Simulation summary

Within DD-PBE0 on HSE06 geometries, the Zn_Sn defect in cassiterite (O₂Sn) (charge +1, spin 3/2, about Cs symmetry, nucleus: Sn with 6 O at 2.01 to 2.15 Å, 2.15 Å from the atom with the most spin, mean of 2 alike) (remark: a lower, rearranged state exists; the isotropic part lacks core polarization) is found to have an a_iso(¹¹⁹Sn) of 50.5 MHz and an A_dip(¹¹⁹Sn) (A∥ = A_iso + 2A_dip) of 1.81 MHz.